Computed values

Compound, Case, Method, Remark, Energy of substitution [eV]
cubic titanium disulfide, "Rh atom occupying a Ti lattice site (Rh(Ti)), sublattice concentration 1/16", hybrid DFT (HSE06), doubtful, 3.28